First-principles data

formula	symmetry	case	theory	remark	vacuum work function [eV]
SrZrTe6	Amm2	sheet, 1 layer	PBE+D3(BJ)	doubtful	4.30
BaMn₂P₂	-	(101)-oriented film, about 7 Å thick, with Sb for the outermost P	DFT-PBEsol	-	4.30
AlBiNiPd(100)	Pmn2₁	8.3 Å film	DFT-PBE	-	4.34
CGe₅(100)	I4̄m2	7.5 Å film, hydrogen-capped	DFT-PBEsol	doubtful	3.85
HfSTe	P3m1	two-dimensional crystal, 4 layers	PBE+D3(BJ)	doubtful	4.83
tin antimonide (SnSb)	-	(100)-oriented film, about 15 Å thick	DFT-PBEsol	-	4.30
Ac	-	(110) film, about 10 Å thick	DFT-PBEsol	-	2.82
1T-TiSe2	P-3m1	sheet, 3 layers	rev-vdW-DF2	doubtful	5.54
niobium disulfide (NbS₂)	P3̄m1	two-dimensional crystal, 4 layers	rSCAN	-	5.57
Pd6GeSi2	P-62m	(10-10) surface, 22.7 Å film	DFT-PBEsol	-	4.81
HfSeTe	P3m1	two-dimensional crystal, 3 layers	DFT-PBEsol	doubtful	4.88
TiS2	P-3m1	sheet, 5 layers	DFT (LDA)	-	6.06